According to r²SCAN, Ni3SiP in Pmc21 has a DOS at the Fermi level of 0.39 per eV per atom.

At the r²SCAN level, monoclinic Pd2MgBa2 in #12 shows a DOS at the Fermi level of 0.49 per eV per atom.